Ag3PtCu2Al2 (space group Fmmm) by HSE06 (remark: doubtful: the cell and its end members may not have kept one structure) → enthalpy of mixing ΔH_mix from the P4/mmm end members Pt2CuAl and Ag2CuAl 21.01 meV/atom